Q: What does PBEsol with a finer k-mesh on r²SCAN+rVV10 geometries give for a shorted MIM capacitor with a wurtzite Al₀.₆₇Sc₀.₃₃N(0001) dielectric and Pt(111) electrodes (8 cation planes thick, ordered alloy with zigzag chains of the rarer cation, fcc Pt strained to fit the film, abrupt single-domain model, with Ga in place of all the outermost cations at its top interface, at the bottom electrode) (remark: the same calculation in r2SCAN+rVV10 missed its lab check; includes any change in the interface's bonding)?
A: The Δφ_Bn on switching P from pointing toward the electrode to pointing away from it is -0.40 eV.

Q: What does TASK on r²SCAN+rVV10 geometries give for a T-phase (P4mm) BaTiO₃ (001) layer between two grounded Pt (001) contacts (17 cation planes thick, ending in BaO, fcc Pt strained to fit the film, abrupt single-domain model, with Pb in place of all the outermost cations at its top interface, at the top electrode) (remark: the same calculation in r2SCAN+rVV10 missed its lab check; includes any change in the interface's bonding)?
A: The Δφ_Bn on switching P from pointing toward the electrode to pointing away from it is 0.23 eV.

Task: estimate the TASK on r²SCAN+rVV10 geometries result for a shorted capacitor of polar (Pca21) Hf0.5Zr0.5O2 (001) between Ti-ended TiN(111) electrodes (8 cation planes thick, ordered alloy, rock-salt TiN strained to fit the film, abrupt single-domain model, polarization counted from cubic fluorite, with Zr in place of all the outermost cations at its top interface, at the bottom electrode) (remark: the same calculation in r2SCAN+rVV10 missed its lab check; electrons in the film probably pin an interface's barrier; includes any change in the interface's bonding).
Answer: Δφ_Bn on switching P from pointing toward the electrode to pointing away from it 0.55 eV

Task: estimate the TASK on r²SCAN+rVV10 geometries result for a shorted capacitor of polar (Pca21) ZrO2 (001) between Mo(110) electrodes (8 cation planes thick, bcc Mo strained to fit the film, abrupt single-domain model, polarization counted from cubic fluorite, with 1 O removed for each outermost cation at its top interface, at the bottom electrode) (remark: the same calculation in r2SCAN+rVV10 missed its lab check; includes any change in the interface's bonding).
Answer: Δφ_Bn on switching P from pointing toward the electrode to pointing away from it -0.14 eV